With B3LYP-D4/C-PCM, we obtain for the third intermediate in the aqueous cleavage of the Si-O bond of Si(OH)2-O in the ring Si(OH)2O(SiH2O)3 (a cluster model of SiO2) by HF (3 further explicit waters, etchant at 1 mol/L, associative path; at this point: adduct) a d(Si–O) for the bond to the leaving group of 1.955 Å, a Si–F distance to the incoming group of 1.683 Å and an entering group–reaction centre–leaving group bond angle of 176 degrees.
With r2SCAN+rVV10, we obtain for the noncentrosymmetric orthorhombic Pca2₁ polymorph of ZrO2 ((011) film at -1% biaxial strain, uniform polarization reversal with oxygen crossing the cation planes, through Pbcm) a transition-state cell volume normalized per cation site of 32.81 Å³ and a calculated band gap (at the transition state) of 4.5 eV.
With DFT-HSE06, we obtain for La on Zr's site in ZrSiO4 (I41/amd) (charge 0, spin 1/2, about C1 symmetry, nucleus: O with 1 Si at 1.59 Å, 1 Zr at 2.13 Å and 1 La at 2.46 Å, 2.43 Å from the atom with the most spin) (remark: the defect's images may have set the spin's place) a ¹⁷O A-tensor eigenvalue of smallest magnitude of 10.3 MHz, a ¹⁷O A-tensor eigenvalue of intermediate magnitude of 10.5 MHz, a largest-magnitude principal value of the ¹⁷O hyperfine tensor of -35.8 MHz and an A_iso^core(¹⁷O) of 12.9 MHz.
Calculations on RuSi (ruthenium silicide) (Pm-3m) (in shear on (123) along [11-1], other stresses relaxed) with RPBE (remark: past the first instability in r2SCAN) yield a true shear stress τ at γ = 14% of 14.0 GPa, a true shear stress τ at γ = 17.5% of 15.5 GPa, a true shear stress τ at γ = 21% of 16.3 GPa, a true shear stress τ at γ = 24.5% of 16.4 GPa and a true shear stress τ at γ = 28% of 16.0 GPa.
With optB88-vdW//rev-vdW-DF2, we obtain for the reaction HI* → H* + I* on Ir(111) precovered with 1.9 (Cp) per nm² (1.61 nm² cell) (remark: the same calculation in rev-vdW-DF2 missed its lab check on clean surfaces' barriers; the layer rearranges into a lower form than its reference; the layer has a lower arrangement that the search missed; counts from the reactant's rearranged layer; the top may be too high, as its layer is in a higher form than the reactant's; the saddle is mainly another motion than the bond's breaking) an activation barrier relative to the adsorbed reactant of 0.25 eV.
Calculations on O-site N next to a vacancy on the O sublattice in beta-Ga2O3 (on the O site with 3 Ga neighbours at a mean 1.91 Å and the O site with 4 Ga neighbours at a mean 2.01 Å, net spin 1 μB at charge 0 and 0 μB at charge -1, in a metastable form at charge -1) with HISS (remark: one charge is never the lowest (negative U); this method missed its lab check) yield a transition level ε(−/0) measured from the VBM of 4.11 eV and a transition level ε(−/0) measured down from the CBM of 1.28 eV.
With DFT-r2SCAN, we obtain for Au on Al's site in Ga3AlP4 (P-43m) (an ordered alloy) a nearest-neighbour Au–P distance, charge state -1 of 2.40 Å, an Au dopant offset from the lattice site at q = -1 of 0.02 Å, a nearest-neighbour Au–P distance, charge state -2 of 2.40 Å and an Au dopant offset from the lattice site at q = -2 of 0.02 Å.
With harmonic transition-state theory on optB88-vdW//rev-vdW-DF2, we obtain for the reaction Rh(cod)(Cp)* → Rh(cyclo[CCHCHCHCH])(cod)* + H* on Rh(211) precovered with 7.3 CO per nm² (1.78 nm² cell, cod: 1,5-cyclooctadiene) (remark: the same calculation in rev-vdW-DF2 missed its lab check on clean surfaces' barriers; an adsorbate's ring lies on the surface, and has nearly left its metal; may be too fast, as any rise to the separated fragments isn't counted) a lg(k_fwd/s⁻¹) at 200 °C of 1.0, a lg(k_fwd/s⁻¹) at 300 °C of 3.0 and a lg(k_fwd/s⁻¹) at 400 °C of 4.5.
With dielectric-dependent r2SCAN hybrid on r2SCAN geometries, we obtain for Si on C's site at the C core of the Frank partial of vacancy type in SiC (P63mc) (4H polytype, Burgers vector 1/4[0001], line along ⟨11-20⟩, fault plane (0001), lowest core structure found, one defect per 12.3 Å of line) (remark: the same calculation in r2SCAN missed its lab check in Si) a binding energy to the dislocation in charge state 0 (positive = attractive) of 4.41 eV.
Calculations on Ga_i point defect near the interface of a-Al2O3 on a-InGa3Zn2O8 (5.2 Å into the amorphous Al2O3 from interface 2, bonded to 4 O at charge +3, bonded to 1 O at charge +1) with DFT-HSE06 (remark: one site in one model; one charge is only metastable; this method missed its lab check) yield a trap energy E_T − E_V for the +3/+2 transition, with respect to the a-InGa3Zn2O8 valence band of 3.59 eV, a CTL (+3/+2) depth below the a-InGa3Zn2O8 CBM of -0.73 eV, a trap energy E_T − E_V for the +3/+2 transition, with respect to the a-Al2O3 valence band of 3.30 eV, a CTL (+3/+2) depth below the a-Al2O3 CBM of 2.14 eV, a trap energy E_T − E_V for the +3/+1 transition, with respect to the a-InGa3Zn2O8 valence band of 3.32 eV and a CTL (+3/+1) depth below the a-InGa3Zn2O8 CBM of -0.46 eV.
Calculations on an ordered monolayer of the thiol C4H10S (R-SH → RS* + ½ H2, R = butyl) on clean Cu(110) single-crystal surface (3.72 molecules per nm², 1 per cell) with optB88-vdW on rev-vdW-DF2 geometries (remark: this kind of calculation missed its lab check; without the metal adatoms that real thiolates bind; such changes were mostly too negative; noisy by about 0.05 eV; a thicker slab binds a little more weakly) yield a coating-induced work function change of -0.75 eV.
Calculations on an antipolar Pbca Hf0.5Zr0.5O2 (100) slab in vacuum (6 cation layers) (indexed on a 10.0 × 5.2 × 5.1 Å cell, Hf and Zr in alternate planes, with 1 NH3 taken up on each face per 27 Å² cell) with r2SCAN+rVV10 (remark: not checked against measurements) yield an average Bader charge per cation in cation layer 1 from each surface, both sides averaged of 2.59 e, an average Bader charge per cation in cation layer 2 from each surface, both sides averaged of 2.66 e and an average Bader charge per cation in cation layer 3 from each surface, both sides averaged of 2.67 e.
Calculations on a Ti atom (in Cl3Ti; bonded to 3 Cl, and to 3 O of the surface) of reacted TiCl4 (split into Cl3Ti (on In and O) and Cl (on In)) on bare bixbyite In2O3(111) (coverage 0.56 per nm²) with PBEsol ΔSCF on r2SCAN+rVV10 geometries (remark: its lab check passed, but had no case like this; its calibration, in a metal, may not carry over; other products may be lower; less sure, as electrons probably drifted into a level that the hole pulls down; less sure for a transition metal in a compound) yield a Ti 2p3/2 core ionization energy (relative to the vacuum level of the surface with no adsorbate, calibrated using one experimental peak) of 462.62 eV.
With harmonic transition-state theory on rev-vdW-DF2, we obtain for Ru(CO)4* → Ru(CO)3* + CO* on Ru(0001) precovered with 7.9 O atoms/nm² (1.02 nm² cell) (remark: this method missed its lab check on clean surfaces' barriers; a ligand is bound by another atom than usual) a lg(k_fwd/s⁻¹) at 200 °C of 10.8, a lg(k_fwd/s⁻¹) at 300 °C of 11.2 and a lg(k_fwd/s⁻¹) at 400 °C of 11.4.
With ωB97M-V//r2SCAN+rVV10, we obtain for the reaction SiH4(g) + H* → SiH3* + H2(g) (exchange with a surface group; the molecule's H atom bonds to the surface group's H atom, and the rest of the molecule stays on the surface) at a surface P atom on H-passivated In0.5Ga0.5P(001) with a 2×2 reconstruction (one H on each dimer, 1.28 nm² cell) (remark: not checked against measurements; one random arrangement of the alloy) an activation energy from the adsorbed state of 1.79 eV, a transition-state energy relative to the separated reactants of 1.44 eV and an energetic span of the reaction path, desorption included (largest rise from any state to a later one) of 1.79 eV.
Calculations on Si-site C next to Si-site Ge in beta-Si3N4 (in its lowest form at each charge) with DFT-HSE06 (remark: the supercell may bias an open shell's anisotropy; not checked against measurements) yield a CTL (-1/-2) referenced to the valence band edge, cell volume changed hydrostatically by +1.5% of 4.122 eV, a (-1/-2) charge transition level above the VBM at -2% biaxial strain in the (001) plane of 4.399 eV, a defect level E(-1/-2) − E_v in the most stable orientation, uniaxially stressed along [100] to -1% strain of 4.219 eV and a defect level E(-1/-2) − E_v in the most stable orientation, uniaxially stressed along [100] to +1% strain of 4.150 eV.